First-principles data

Crystal	Space group	Method	Remark	Result
monoclinic Cs4Rb2ZnFeO5	Cm, #8	r2SCAN+U	-	effective hole mass mh parallel to [101] 15 m0
monoclinic Ag8Zn4Ga	C2/m, #12	r2SCAN	-	imaginary part of the interband dielectric function at 3 eV 6.3; imaginary part of the interband dielectric function at 5 eV 3.4
orthorhombic Sr2FeO3	Immm, #71	r2SCAN+U	-	mean Bader effective charge QB of Sr 1.55 e; mean Bader effective charge QB of Fe 1.23 e; mean Bader effective charge QB of O -1.44 e
cubic Nb6GeSb	Pm-3, #200	r2SCAN	-	occupation n_4d per Nb atom 4.3; occupied Nb 4d band center relative to the Fermi level -1.83 eV; occupation n_4s per Ge atom 1.3; occupied Ge 4s band center relative to the Fermi level -9.14 eV; occupation n_4p per Ge atom 2.9; occupied Ge 4p band center relative to the Fermi level -3.15 eV
monoclinic Ag2PbCdF6	P21/c, #14	r2SCAN	-	cell volume per atom 15.9 Å³ per atom
ScPtSi	P-62m	r2SCAN	-	mean Bader effective charge QB of Sc 1.60 e; mean Bader effective charge QB of Pt -1.50 e; mean Bader effective charge QB of Si -0.10 e
hexagonal Cu5In	P-62m, #189	r2SCAN	-	Fermi-level density of states 0.28 per eV per atom
monoclinic K2AcBiTe4	P2/m, #10	r2SCAN+rVV10	-	VB1–VB2 splitting 0.00 eV
tetragonal MgVSn4	I4/mcm, #140	r2SCAN	-	Fermi-level DOS including spin-orbit effects 0.37 per eV per atom
monoclinic Au2PuCl6	C2/c, #15	HSE06	-	calculated bandgap 0.31 eV
hexagonal ScAu3Al2	P63/mmc, #194	r2SCAN	-	unscreened Drude plasma energy 4.60 eV; smallest principal value of unscreened ħω_p 2.21 eV; lowest plasmon energy 13.26 eV; quasi-static Q_LSPR (−ε1/ε2) at 633 nm 0.29; solar absorptance of an opaque sample 36 %; T_lum (film thickness 10 nm) 23 %
tetragonal BaHgPa2O7	I-4m2, #119	r2SCAN	-	formation energy -3.06 eV/atom
La6CuTe5	C2/m	r2SCAN+rVV10	metallic, and in good metals electrons carry most of the heat	K/G 2.12; longitudinal sound velocity 3.79 km/s; vt 2.04 km/s; mean acoustic wave velocity 2.28 km/s; T_Debye 212 K; κph,min 0.43 W/(m K)
orthorhombic LaFeGe2	Cmmm, #65	r2SCAN	-	electric field gradient Vzz at La 3.78 ×10²¹ V/m²; EFG asymmetry parameter η at the La site 0.74; absolute value of the nuclear quadrupole coupling constant of lanthanum 18.8 MHz; highest NQR transition frequency for La 3.80 MHz; electric field gradient Vzz at Fe 6.66 ×10²¹ V/m²; EFG asymmetry parameter η at the Fe site 0.91
hexagonal SrRh6SiSb3	P-6m2, #187	r2SCAN	-	cell volume per atom 17.4 Å³ per atom
tetragonal DyCo2B2	I4/mmm, #139	r2SCAN	-	real part of the dielectric function at 633 nm 2.9; imaginary part of the relative permittivity at 633 nm 16
monoclinic Ca2YMgTe4	P2/m, #10	r2SCAN+rVV10	-	bulk modulus B0 49 GPa
orthorhombic BaNiUS3	Cmcm, #63	r2SCAN	-	electron effective mass along a 1.6 m0; electron mass parallel to the c-axis 2.9 m0; me* along b 4.5 m0
trigonal La6FeSn2S14	P3, #143	HSE06	-	calculated minimum vertical gap between the valence and conduction bands 2.83 eV; calculated energy gap including spin-orbit interaction 2.63 eV
tetragonal Y2Ni3Ga4Al	P-4m2, #115	r2SCAN	-	Bader volume averaged over Y sites 15.4 Å^3; Bader volume averaged over Ni sites 16.7 Å^3; Bader volume averaged over Ga sites 18.6 Å^3; Bader volume averaged over Al sites 10.0 Å^3
rhombohedral Ca2Zn15Ga2	R-3m, #166	r2SCAN	-	formation energy -0.21 eV/atom
monoclinic VO2F	Cc, #9	r2SCAN	-	DOS effective mass md* of the conduction band 9.6 m0; effective density of states at the conduction band edge at 300 K 7.5e+20 cm⁻³; energy separation between the two lowest conduction bands 0.04 eV; hole effective mass mh* 7.9 m0; valence-band density-of-states effective mass 9.4 m0; effective density of states in the valence band at 300 K 7.2e+20 cm⁻³
FeRhGe	P4/nmm	r2SCAN	-	Fermi-level density of states 0.27 per eV per atom
orthorhombic BaSn3Sb4	Pnma, #62	r2SCAN+rVV10	-	cell volume per atom 33.7 Å³ per atom